Computed values

- monoclinic PdIrCo<sub>4</sub>Pt<sub>2</sub> intermetallic in P2/m: WC density of states within about 0.2 eV of the Fermi level 1.124 states/eV per atom, spin polarisation near the Fermi level -49.40 %, largest spin moment on one atom 1.896 μB
- orthorhombic ordered W<sub>0.5</sub>Mo<sub>0.5</sub> in Cmme: DFT (r2SCAN) density of states within about 0.2 eV of the Fermi level 0.489 states/eV per atom, mean Fermi velocity 7.765 10⁵ m/s
- monoclinic PdNi<sub>3</sub>GeSi<sub>3</sub> in Pm, +2% (100) biaxial strain: SCAN density of states within about 0.2 eV of the Fermi level 0.285 states/eV per atom, energy relative to the unstrained cell 9.444 meV/atom, mean in-plane stress, positive in tension 4.932 GPa
- antifluorite Mg2Sn in Fm-3m, +1.5% shear strain between [001] and [110]: revPBE density of states within about 0.2 eV of the Fermi level 0.080 states/eV per atom
- monoclinic Ti<sub>2</sub>TaNb<sub>2</sub>N<sub>5</sub> (titanium tantalum niobium nitride) in C2/m, +1% (010) biaxial strain: vdW-DF2 density of states within about 0.2 eV of the Fermi level 0.440 states/eV per atom
- tetragonal CuO (copper oxide) in P4<sub>2</sub>/mmc, -1.5% (001) biaxial strain: DFT (r2SCAN) density of states within about 0.2 eV of the Fermi level 0.563 states/eV per atom, mean Fermi velocity 2.910 10⁵ m/s
- Ni3In2Sb2 in C2/m, -1.5% biaxial strain in the (001) plane: DFT (PBEsol) density of states within about 0.2 eV of the Fermi level 0.429 states/eV per atom, energy relative to the unstrained cell 4.169 meV/atom, mean in-plane stress, positive in tension -2.523 GPa
- beta-Mo<sub>2</sub>N, +1.5% uniaxial deformation along [100]: rev-vdW-DF2 density of states within about 0.2 eV of the Fermi level 0.665 states/eV per atom